Relaxed structures from a DFT study of interstitial Na at the Lomer edge dislocation in Ge (Fd-3m)

They can include metastable forms and reference structures, such as a clean host or a free molecule. Learned potentials proposed many of the starting structures, and made any amorphous part.

The defect in the dipole's cell (Ge560Na, charge +3), relaxed in r2SCAN:
561
Lattice="19.962 -20.1924 -2.0262 19.9653 20.1924 1.9898 0 0 16.0607" pbc="T T T"
Ge 20.058 -18.03 -0.016
Ge 22.161 -16.587 -0.021
Ge 18.188 -16.533 -0.017
Ge 20.501 -12.266 -0.02
Ge 24.506 -12.271 -0.024
Ge 16.602 -12.2 -0.015
Ge 12.665 -12.074 -0.012
Ge 10.647 -10.757 -0.008
Ge 14.674 -10.757 -0.015
Ge 18.575 -10.784 -0.018
Ge 22.508 -10.815 -0.024
Ge 26.572 -10.848 -0.025
Ge 8.639 -6.775 -0.005
Ge 12.639 -6.773 -0.012
Ge 16.522 -6.607 -0.016
Ge 20.398 -6.486 -0.023
Ge 24.425 -6.451 -0.025
Ge 28.549 -6.318 -0.026
Ge 32.673 -6.32 -0.028
Ge 10.64 -5.481 -0.007
Ge 6.771 -5.271 -0.005
Ge 14.511 -5.268 -0.01
Ge 18.361 -5.051 -0.019
Ge 22.338 -5.026 -0.023
Ge 26.396 -4.957 -0.025
Ge 34.824 -4.96 -0.029
Ge 30.611 -4.806 -0.028
Ge 9.392 -1.319 -0.008
Ge 11.884 -1.32 -0.005
Na 30.615 -1.292 -0.027
Ge 5.639 -0.826 -0.001
Ge 15.639 -0.824 -0.015
Ge 1.615 -0.745 0.001
Ge 19.672 -0.743 -0.019
Ge 23.706 -0.689 -0.022
Ge 37.517 -0.691 -0.033
Ge 27.755 -0.507 -0.025
Ge 33.473 -0.507 -0.03
Ge 19.691 -19.437 1.991
Ge 22.343 -15.155 1.987
Ge 18.369 -15.12 1.992
Ge 20.407 -13.691 1.987
Ge 24.431 -13.737 1.984
Ge 16.532 -13.568 1.993
Ge 10.642 -9.421 1.999
Ge 14.67 -9.418 1.992
Ge 18.573 -9.392 1.99
Ge 22.507 -9.365 1.984
Ge 26.57 -9.345 1.983
Ge 30.609 -9.339 1.982
Ge 8.624 -8.105 2.004
Ge 12.662 -8.103 1.997
Ge 16.601 -7.975 1.992
Ge 20.499 -7.911 1.986
Ge 24.505 -7.915 1.984
Ge 28.583 -7.833 1.983
Ge 10.638 -4.18 2
Ge 6.864 -3.91 2.003
Ge 14.414 -3.909 1.996
Ge 18.163 -3.636 1.987
Ge 22.146 -3.594 1.984
Ge 26.245 -3.497 1.98
Ge 34.98 -3.5 1.977
Ge 30.614 -3.313 2.037
Ge 8.865 -2.606 1.999
Ge 12.412 -2.607 2.003
Ge 5.189 -2.221 2.007
Ge 16.091 -2.218 1.994
Ge 20.044 -2.148 1.99
Ge 24.059 -2.1 1.989
Ge 37.162 -2.102 1.977
Ge 28.196 -1.959 1.995
Ge 33.03 -1.96 1.991
Ge 8.275 1.967 2.003
Ge 13.005 1.966 1.998
Ge 4.112 2.111 2.007
Ge 17.172 2.109 1.994
Ge 21.195 2.16 1.991
Ge 25.146 2.244 2.001
Ge 36.08 2.246 1.989
Ge 28.837 2.635 2.002
Ge 32.393 2.635 2.006
Ge 10.639 3.239 2
Ge 6.306 3.495 2.002
Ge 14.976 3.491 1.999
Ge 19.09 3.6 1.997
Ge 23.072 3.655 1.996
Ge 26.829 3.929 1.986
Ge 34.4 3.93 1.98
Ge 30.615 4.203 1.985
Ge 8.621 7.826 2.001
Ge 12.668 7.824 1.999
Ge 16.746 7.917 1.998
Ge 20.752 7.92 1.995
Ge 24.652 7.988 1.989
Ge 28.592 8.117 1.984
Ge 10.644 9.333 2
Ge 14.679 9.341 1.998
Ge 18.743 9.37 1.997
Ge 22.679 9.403 1.991
Ge 26.583 9.431 1.989
Ge 24.726 13.581 1.989
Ge 16.833 13.736 1.997
Ge 20.855 13.701 1.995
Ge 22.891 15.136 1.992
Ge 18.918 15.163 1.994
Ge 20.056 -18.031 3.999
Ge 22.159 -16.589 3.994
Ge 18.181 -16.54 3.997
Ge 20.502 -12.266 3.996
Ge 24.506 -12.271 3.992
Ge 16.602 -12.199 4.001
Ge 12.665 -12.073 4.004
Ge 10.647 -10.757 4.008
Ge 14.674 -10.757 4.001
Ge 18.575 -10.784 3.998
Ge 22.508 -10.815 3.992
Ge 26.572 -10.848 3.991
Ge 8.639 -6.774 4.01
Ge 12.64 -6.773 4.003
Ge 16.523 -6.606 3.999
Ge 20.399 -6.485 3.993
Ge 24.428 -6.448 3.991
Ge 28.546 -6.318 3.993
Ge 32.676 -6.32 3.992
Ge 10.64 -5.481 4.008
Ge 6.771 -5.27 4.011
Ge 14.511 -5.268 4.005
Ge 18.361 -5.051 3.996
Ge 22.339 -5.025 3.994
Ge 26.398 -4.95 3.994
Ge 34.822 -4.954 3.991
Ge 30.611 -4.813 4.043
Ge 9.392 -1.319 4.007
Ge 11.884 -1.319 4.01
Ge 5.637 -0.825 4.015
Ge 15.64 -0.824 4.001
Ge 1.61 -0.745 4.017
Ge 19.676 -0.743 3.997
Ge 23.72 -0.683 3.996
Ge 37.503 -0.684 3.985
Ge 27.822 -0.536 4
Ge 33.407 -0.536 3.995
Ge 7.864 0.551 4.011
Ge 13.415 0.551 4.006
Ge 3.764 0.694 4.014
Ge 17.521 0.693 4.003
Ge 21.565 0.754 4
Ge 25.596 0.837 4
Ge 35.633 0.838 3.987
Ge 29.367 1.323 3.991
Ge 31.862 1.322 3.994
Ge 10.642 4.773 4.008
Ge 6.439 4.957 4.01
Ge 14.847 4.953 4.006
Ge 18.908 5.033 4.004
Ge 22.886 5.066 4.003
Ge 26.74 5.285 3.995
Ge 34.485 5.286 3.99
Ge 30.614 5.5 3.994
Ge 8.593 6.308 4.009
Ge 12.691 6.306 4.007
Ge 16.818 6.45 4.006
Ge 20.847 6.495 4.005
Ge 24.727 6.62 3.998
Ge 28.612 6.789 3.994
Ge 32.616 6.79 3.987
Ge 14.685 10.844 4.007
Ge 18.748 10.821 4.005
Ge 22.68 10.795 3.999
Ge 26.58 10.77 3.996
Ge 24.652 12.212 3.997
Ge 16.749 12.272 4.006
Ge 20.754 12.275 4.002
Ge 12.672 12.358 4.007
Ge 19.109 16.594 4.003
Ge 23.084 16.551 4
Ge 21.209 18.042 3.998
Ge 19.688 -19.438 6.005
Ge 22.342 -15.156 6.002
Ge 18.367 -15.123 6.004
Ge 20.405 -13.692 6.001
Ge 24.43 -13.738 5.999
Ge 16.529 -13.571 6.007
Ge 10.642 -9.42 6.014
Ge 14.671 -9.416 6.007
Ge 18.573 -9.391 6.005
Ge 22.508 -9.363 5.999
Ge 26.57 -9.345 5.999
Ge 30.609 -9.337 5.997
Ge 8.624 -8.104 6.019
Ge 12.662 -8.102 6.012
Ge 16.601 -7.974 6.007
Ge 20.5 -7.91 6.002
Ge 24.506 -7.914 5.999
Ge 28.582 -7.831 6.003
Ge 10.638 -4.18 6.015
Ge 6.863 -3.91 6.019
Ge 14.414 -3.908 6.011
Ge 18.166 -3.636 6.002
Ge 22.153 -3.591 5.999
Ge 26.268 -3.486 5.999
Ge 34.957 -3.489 5.996
Ge 30.614 -3.224 6.006
Ge 8.864 -2.606 6.015
Ge 12.412 -2.607 6.018
Ge 5.188 -2.221 6.022
Ge 16.093 -2.218 6.009
Ge 20.048 -2.148 6.006
Ge 24.071 -2.101 6.003
Ge 37.151 -2.103 5.99
Ge 28.237 -1.961 6.001
Ge 32.988 -1.962 5.996
Ge 8.275 1.967 6.018
Ge 13.005 1.966 6.013
Ge 4.111 2.111 6.022
Ge 17.174 2.109 6.009
Ge 21.198 2.159 6.006
Ge 25.153 2.233 6.005
Ge 36.073 2.235 5.993
Ge 28.839 2.617 5.996
Ge 32.39 2.617 5.999
Ge 10.639 3.238 6.015
Ge 6.306 3.495 6.018
Ge 14.976 3.491 6.014
Ge 19.092 3.599 6.012
Ge 23.079 3.648 6.01
Ge 26.836 3.918 5.999
Ge 34.393 3.919 5.993
Ge 30.615 4.189 5.995
Ge 8.621 7.826 6.016
Ge 12.668 7.824 6.015
Ge 16.746 7.917 6.014
Ge 20.752 7.921 6.011
Ge 24.652 7.988 6.005
Ge 28.591 8.118 6
Ge 10.644 9.333 6.016
Ge 14.679 9.341 6.015
Ge 18.743 9.371 6.013
Ge 22.679 9.403 6.007
Ge 26.583 9.432 6.005
Ge 24.725 13.582 6.004
Ge 16.83 13.739 6.013
Ge 20.854 13.701 6.01
Ge 22.89 15.136 6.007
Ge 18.916 15.163 6.01
Ge 20.056 -18.031 8.012
Ge 22.159 -16.589 8.008
Ge 18.181 -16.54 8.009
Ge 20.502 -12.265 8.009
Ge 24.505 -12.272 8.006
Ge 16.602 -12.2 8.013
Ge 12.665 -12.073 8.015
Ge 10.647 -10.757 8.021
Ge 14.674 -10.757 8.014
Ge 18.575 -10.785 8.011
Ge 22.508 -10.815 8.006
Ge 26.571 -10.85 8.005
Ge 8.639 -6.774 8.026
Ge 12.64 -6.772 8.019
Ge 16.523 -6.606 8.014
Ge 20.4 -6.484 8.008
Ge 24.43 -6.446 8.005
Ge 28.558 -6.304 8.004
Ge 32.664 -6.306 8.003
Ge 10.64 -5.481 8.024
Ge 6.77 -5.27 8.026
Ge 14.512 -5.267 8.02
Ge 18.362 -5.051 8.011
Ge 22.341 -5.025 8.008
Ge 26.402 -4.951 8.005
Ge 34.819 -4.954 8.001
Ge 30.611 -4.773 8.003
Ge 9.392 -1.319 8.023
Ge 11.884 -1.319 8.025
Ge 5.637 -0.825 8.029
Ge 15.641 -0.824 8.016
Ge 1.608 -0.744 8.032
Ge 19.678 -0.743 8.011
Ge 23.724 -0.683 8.008
Ge 37.499 -0.684 7.997
Ge 27.832 -0.541 8.005
Ge 33.396 -0.541 8
Ge 7.863 0.551 8.026
Ge 13.415 0.551 8.021
Ge 3.762 0.694 8.029
Ge 17.522 0.693 8.018
Ge 21.568 0.753 8.014
Ge 25.604 0.834 8.009
Ge 35.625 0.835 7.997
Ge 29.368 1.325 8.001
Ge 31.861 1.325 8.003
Ge 10.642 4.773 8.023
Ge 6.439 4.956 8.025
Ge 14.847 4.953 8.021
Ge 18.909 5.032 8.018
Ge 22.888 5.064 8.014
Ge 26.742 5.279 8.005
Ge 34.483 5.281 8
Ge 30.614 5.492 8.002
Ge 8.593 6.307 8.024
Ge 12.691 6.305 8.022
Ge 16.819 6.45 8.021
Ge 20.849 6.494 8.019
Ge 24.729 6.617 8.012
Ge 28.614 6.784 8.007
Ge 32.614 6.786 8
Ge 14.685 10.844 8.023
Ge 18.747 10.823 8.02
Ge 22.679 10.796 8.014
Ge 26.579 10.772 8.011
Ge 24.651 12.213 8.012
Ge 16.748 12.274 8.021
Ge 20.753 12.276 8.017
Ge 12.673 12.36 8.027
Ge 19.102 16.596 8.018
Ge 23.081 16.552 8.016
Ge 21.205 18.041 8.014
Ge 19.691 -19.437 10.019
Ge 22.343 -15.156 10.016
Ge 18.369 -15.12 10.015
Ge 20.407 -13.691 10.015
Ge 24.43 -13.737 10.014
Ge 16.532 -13.568 10.02
Ge 10.642 -9.421 10.028
Ge 14.67 -9.418 10.021
Ge 18.573 -9.392 10.019
Ge 22.507 -9.364 10.014
Ge 26.57 -9.345 10.011
Ge 30.609 -9.337 10.01
Ge 8.624 -8.105 10.034
Ge 12.662 -8.103 10.027
Ge 16.601 -7.975 10.022
Ge 20.499 -7.911 10.016
Ge 24.506 -7.914 10.012
Ge 28.582 -7.831 10.006
Ge 10.638 -4.18 10.031
Ge 6.863 -3.91 10.034
Ge 14.414 -3.908 10.027
Ge 18.166 -3.635 10.017
Ge 22.153 -3.591 10.013
Ge 26.267 -3.485 10.01
Ge 34.957 -3.489 10.006
Ge 30.614 -3.224 10
Ge 8.864 -2.606 10.03
Ge 12.412 -2.607 10.034
Ge 5.188 -2.221 10.037
Ge 16.093 -2.218 10.025
Ge 20.048 -2.148 10.02
Ge 24.071 -2.101 10.015
Ge 37.151 -2.103 10.003
Ge 28.238 -1.961 10.01
Ge 32.988 -1.962 10.004
Ge 8.275 1.967 10.033
Ge 13.006 1.966 10.028
Ge 4.111 2.111 10.037
Ge 17.174 2.109 10.024
Ge 21.198 2.159 10.019
Ge 25.153 2.233 10.012
Ge 36.073 2.235 10.001
Ge 28.839 2.617 10.005
Ge 32.39 2.617 10.008
Ge 10.639 3.238 10.03
Ge 6.306 3.494 10.032
Ge 14.977 3.491 10.029
Ge 19.092 3.599 10.027
Ge 23.08 3.648 10.022
Ge 26.836 3.918 10.014
Ge 34.393 3.919 10.007
Ge 30.615 4.189 10.01
Ge 8.621 7.826 10.031
Ge 12.668 7.824 10.029
Ge 16.747 7.916 10.028
Ge 20.752 7.921 10.024
Ge 24.652 7.989 10.016
Ge 28.591 8.118 10.011
Ge 10.644 9.333 10.03
Ge 14.68 9.34 10.029
Ge 18.743 9.371 10.027
Ge 22.679 9.403 10.021
Ge 26.583 9.432 10.018
Ge 24.725 13.582 10.02
Ge 16.828 13.741 10.028
Ge 20.853 13.702 10.025
Ge 22.889 15.136 10.022
Ge 18.915 15.163 10.025
Ge 20.058 -18.03 12.026
Ge 22.161 -16.588 12.023
Ge 18.188 -16.533 12.023
Ge 20.501 -12.266 12.024
Ge 24.506 -12.271 12.021
Ge 16.602 -12.2 12.029
Ge 12.665 -12.073 12.032
Ge 10.647 -10.757 12.037
Ge 14.674 -10.757 12.03
Ge 18.575 -10.784 12.027
Ge 22.508 -10.816 12.021
Ge 26.572 -10.848 12.019
Ge 8.639 -6.775 12.041
Ge 12.64 -6.773 12.034
Ge 16.523 -6.606 12.029
Ge 20.399 -6.485 12.023
Ge 24.428 -6.448 12.019
Ge 28.546 -6.318 12.015
Ge 32.676 -6.32 12.014
Ge 10.64 -5.481 12.039
Ge 6.771 -5.271 12.041
Ge 14.511 -5.268 12.035
Ge 18.361 -5.051 12.026
Ge 22.339 -5.025 12.022
Ge 26.398 -4.95 12.016
Ge 34.822 -4.954 12.011
Ge 30.611 -4.813 11.964
Ge 9.392 -1.319 12.038
Ge 11.884 -1.319 12.04
Ge 5.638 -0.825 12.044
Ge 15.64 -0.824 12.031
Ge 1.61 -0.745 12.046
Ge 19.676 -0.743 12.026
Ge 23.72 -0.683 12.02
Ge 37.503 -0.684 12.009
Ge 27.822 -0.536 12.01
Ge 33.406 -0.537 12.004
Ge 7.864 0.551 12.041
Ge 13.415 0.551 12.036
Ge 3.764 0.694 12.044
Ge 17.521 0.693 12.033
Ge 21.565 0.754 12.028
Ge 25.596 0.837 12.019
Ge 35.633 0.838 12.007
Ge 29.368 1.323 12.01
Ge 31.862 1.322 12.012
Ge 10.642 4.773 12.038
Ge 6.439 4.956 12.04
Ge 14.847 4.953 12.036
Ge 18.908 5.032 12.033
Ge 22.886 5.066 12.026
Ge 26.74 5.285 12.016
Ge 34.485 5.286 12.01
Ge 30.614 5.501 12.01
Ge 8.593 6.307 12.038
Ge 12.691 6.305 12.037
Ge 16.818 6.45 12.036
Ge 20.847 6.495 12.032
Ge 24.727 6.621 12.025
Ge 28.612 6.789 12.019
Ge 32.616 6.79 12.013
Ge 14.685 10.844 12.034
Ge 18.747 10.822 12.034
Ge 22.68 10.795 12.028
Ge 26.58 10.77 12.025
Ge 24.652 12.212 12.027
Ge 16.748 12.274 12.034
Ge 20.753 12.276 12.031
Ge 12.673 12.36 12.031
Ge 19.102 16.597 12.032
Ge 23.081 16.552 12.031
Ge 21.205 18.041 12.028
Ge 19.698 -19.435 14.035
Ge 22.343 -15.155 14.032
Ge 18.369 -15.121 14.034
Ge 20.407 -13.691 14.031
Ge 24.431 -13.737 14.029
Ge 16.532 -13.568 14.037
Ge 10.642 -9.421 14.044
Ge 14.67 -9.418 14.037
Ge 18.573 -9.392 14.035
Ge 22.507 -9.365 14.029
Ge 26.57 -9.345 14.027
Ge 30.609 -9.339 14.026
Ge 8.625 -8.105 14.049
Ge 12.662 -8.103 14.042
Ge 16.601 -7.975 14.037
Ge 20.499 -7.911 14.031
Ge 24.506 -7.915 14.027
Ge 28.583 -7.833 14.025
Ge 10.638 -4.181 14.046
Ge 6.864 -3.911 14.049
Ge 14.414 -3.909 14.042
Ge 18.163 -3.636 14.032
Ge 22.146 -3.594 14.029
Ge 26.245 -3.496 14.029
Ge 34.979 -3.5 14.025
Ge 30.615 -3.312 13.969
Ge 8.865 -2.607 14.045
Ge 12.412 -2.607 14.049
Ge 16.091 -2.218 14.04
Ge 20.044 -2.148 14.035
Ge 24.06 -2.1 14.029
Ge 37.162 -2.102 14.017
Ge 28.197 -1.959 14.015
Ge 33.029 -1.96 14.01
Ge 8.275 1.967 14.048
Ge 13.005 1.966 14.043
Ge 17.173 2.109 14.039
Ge 21.195 2.16 14.034
Ge 25.146 2.244 14.016
Ge 36.081 2.247 14.005
Ge 28.837 2.635 13.998
Ge 32.393 2.634 14.002
Ge 10.639 3.238 14.046
Ge 6.306 3.495 14.048
Ge 14.976 3.491 14.044
Ge 19.09 3.6 14.042
Ge 23.072 3.655 14.036
Ge 26.829 3.929 14.026
Ge 34.4 3.93 14.02
Ge 30.615 4.203 14.02
Ge 8.621 7.826 14.046
Ge 12.668 7.824 14.044
Ge 16.746 7.917 14.043
Ge 20.752 7.92 14.039
Ge 24.652 7.988 14.032
Ge 28.592 8.117 14.028
Ge 10.644 9.333 14.044
Ge 14.679 9.341 14.042
Ge 18.743 9.37 14.042
Ge 22.679 9.403 14.036
Ge 26.584 9.431 14.034
Ge 24.725 13.581 14.034
Ge 16.83 13.739 14.042
Ge 20.854 13.701 14.04
Ge 22.89 15.136 14.037
Ge 18.916 15.163 14.039
Ge 5.189 -2.221 14.052
Ge 4.112 2.111 14.052
Ge 17.518 0.693 16.048
Ge 21.558 0.756 16.044
Ge 25.549 0.868 16.04
Ge 35.681 0.869 16.027
Ge 29.331 1.385 16.031
Ge 31.898 1.385 16.034
Ge 18.908 5.033 16.049
Ge 22.887 5.066 16.044
Ge 26.741 5.285 16.036
Ge 34.485 5.287 16.03
Ge 30.614 5.496 16.032
Ge 20.847 6.495 16.049
Ge 24.727 6.62 16.042
Ge 28.613 6.788 16.037
Ge 32.615 6.789 16.03
Ge 18.748 10.821 16.05
Ge 22.68 10.795 16.044
Ge 26.58 10.77 16.041
Ge 24.652 12.212 16.042
Ge 16.749 12.272 16.049
Ge 20.753 12.275 16.046
Ge 19.109 16.594 16.048
Ge 23.084 16.551 16.046
Ge 21.209 18.042 16.043
Ge 7.864 0.552 16.056
Ge 13.414 0.551 16.051
Ge 3.766 0.695 16.059
Ge 10.642 4.773 16.053
Ge 6.439 4.957 16.056
Ge 14.847 4.953 16.051
Ge 8.594 6.308 16.054
Ge 12.691 6.306 16.052
Ge 16.818 6.451 16.051
Ge 14.686 10.843 16.05
Ge 12.672 12.358 16.05
